First-principles data

| compound | symmetry | case | functional | result | measured |
|---|---|---|---|---|---|
| RbLiTa2O6 | Pmm2 | -1% uniaxial strain along [100] | DFT (PBE) | average electron effective mass 0.47 m_e | - |
| FeTe (ferrous telluride) | Cmcm | - | DFT (PBE) | DOS near E_F (about ±0.4 eV) 1.135 states/eV per atom; maximum spin magnetic moment on a single atom 0.767 Bohr magnetons | FeTe (P4/nmm): ordered moment = 2 μB (for Fe) |
| BiSbSeTe2 | - | free-standing 2D crystal, +1% biaxial strain in its plane | DFT (PBE) | average nearest-neighbor distance ⟨d_NN⟩ 2.994 Å; separation of the outermost nuclei along the surface normal 7.139 Å; minimum first-shell coordination distance d_min of Sb 2.943 Å; longest center-to-vertex distance in the Sb coordination polyhedron 3.178 Å | - |
| Pb2SbNbO6 | Pmm2 | - | DFT (PBEsol) | cell volume per atom 16.0 A^3/atom | - |